formula; space group; system; functional; remark; result
Sn2Si6C7Ge; P3m1; biaxial ε_∥ = -2%, (0001) plane; PET-MAD-S 1.6 (machine-learned potential); -; "strain energy 11.71 meV/atom; mean in-plane stress σ_∥ (positive = tensile) -7.125 GPa"
niobium tungsten molybdenum sulfide NbW2MoS8; P3m1; +1.6% biaxial strain in (0001), no Poisson relaxation; PBE+D3(BJ); -; "strain energy 7.381 meV/atom; mean in-plane stress σ_∥ (positive = tensile) 4.293 GPa"
Al3P2As; P3m1; -2.4% biaxial strain in the (0001) plane; GFN1-xTB (tight binding); -; "strain energy 12.19 meV/atom; mean in-plane stress σ_∥ (positive = tensile) -3.951 GPa"
ordered MoS0.5Se1.5; -; free-standing 2D crystal, uniaxially strained by -1.5% along a shortest lattice vector; GFN1-xTB (tight binding); -; "strain energy 1.756 meV/atom; 2D uniaxial stress σ (positive in tension) -1.192 N/m"
ordered NiGe0.25Si0.75; R3; biaxial ε_∥ = -1%, (0001) plane; MACE-MPA-0 (machine-learned potential); -; "strain energy 1.740 meV/atom; mean in-plane stress σ_∥ (positive = tensile) -2.421 GPa"
barium titanium platinum oxide Ba4Ti2PtO10; Cmce; [010] axis strained uniaxially by +1%; PET-MAD-S 1.6 (machine-learned potential); -; "strain energy 0.546 meV/atom; uniaxial tensile stress (negative in compression) 1.163 GPa"
indium gallium sulfide InGaS3; C2/m; biaxial ε_∥ = -0.5%, (001) plane; r2SCAN meta-GGA; -; "strain energy 0.566 meV/atom; mean in-plane stress σ_∥ (positive = tensile) -0.729 GPa"
ordered BaZr0.5Ti0.5O3; P4/mmm; shear strain of +3% between the [001] and [110] directions; rigid-ion Morse (force field); -; "strain energy 3.918 meV/atom; shearing stress (τ) 3.044 GPa"
WCo2Ni2Si7; R3m; +1% biaxial strain in the (0001) plane; SevenNet-l3i5 (machine-learned potential); -; "strain energy 1.805 meV/atom; mean in-plane stress σ_∥ (positive = tensile) 2.163 GPa"
wurtzite BAs; P63mc; +1% biaxial strain in the (0001) plane; GFN1-xTB (tight binding); -; "strain energy 3.327 meV/atom; mean in-plane stress σ_∥ (positive = tensile) 3.970 GPa"
tetragonal PbTiO3; P4mm; -2.4% biaxial strain in the (001) plane; DFT (PBE); doubtful: it relaxed to a cell whose proportions differ from the given one's by over 8%; "strain energy 8.831 meV/atom; mean in-plane stress σ_∥ (positive = tensile) -4.255 GPa"
TiWO5; Pmn21; +2.25% shear strain between [010] and [001]; r2SCAN meta-GGA; -; "strain energy 1.246 meV/atom; shearing stress (τ) 1.345 GPa"
Ni3Pt3GeSi5; Pm; shear strain of +3.6% between the [010] and [001] directions; SevenNet-0 (machine-learned potential); -; "strain energy -1.042 meV/atom; shearing stress (τ) -0.345 GPa"
MoS2; -; sheet, -2.4% biaxial strain in its plane; DFT (PBE); -; "strain energy 18.42 meV/atom; average in-plane stress σ_2D (+ tensile, − compressive) -4.381 N/m"
lanthanum lutetium aluminum oxide La2LuAlO6; C2/m; ε = -3.6% along [010], all other strain components zero; r2SCAN meta-GGA; -; "strain energy 16.87 meV/atom; uniaxial tensile stress (negative in compression) -11.79 GPa"
SnSi3C4; P3m1; +1% biaxial strain in the (0001) plane; vdW-DF-cx; -; "strain energy 3.696 meV/atom; mean in-plane stress σ_∥ (positive = tensile) 4.737 GPa"
ordered Sn0.375Ge0.625; P3m1; ε = +2% along [1-100], all other strain components zero; PET-OMat-S+D3(BJ) (machine-learned potential); -; "strain energy 2.949 meV/atom; uniaxial tensile stress (negative in compression) 1.716 GPa"
3R-RhCuO2; -; biaxial ε_∥ = +2.4%, (0001) plane; PET-OMAD-S (machine-learned potential); -; "strain energy 6.998 meV/atom; mean in-plane stress σ_∥ (positive = tensile) 3.951 GPa"
Ti6CN5; P2/m; ε = +3% along [010], all other strain components zero; DFT (PBEsol); -; "strain energy 13.41 meV/atom; uniaxial tensile stress (negative in compression) 15.16 GPa"
platinum indium phosphide Pt2InP; Pmn2_1; [001] axis strained uniaxially by +1%; PET-OMAD-S (machine-learned potential); -; "strain energy 0.647 meV/atom; uniaxial tensile stress (negative in compression) 1.271 GPa"
K2TaSbO6; P4/mmm; +1% uniaxial strain along [110]; DFT (PBEsol); -; "strain energy 1.009 meV/atom; uniaxial tensile stress (negative in compression) 2.764 GPa"
vanadium chromium molybdenum nitride VCrMo2N4; P-3m1; biaxial ε_∥ = -1.2%, (0001) plane; SevenNet-0 (machine-learned potential); -; "strain energy 6.492 meV/atom; mean in-plane stress σ_∥ (positive = tensile) -9.571 GPa"
ordered Cd0.5Mg0.5S; R3m; +1.5% biaxial strain in (0001), no Poisson relaxation; DFT (PBE); -; "strain energy 4.089 meV/atom; mean in-plane stress σ_∥ (positive = tensile) 1.788 GPa"
SiO2; P6222; +0.8% biaxial strain in the (11-20) plane; Tersoff (force field); -; "strain energy 0.861 meV/atom; mean in-plane stress σ_∥ (positive = tensile) 1.207 GPa"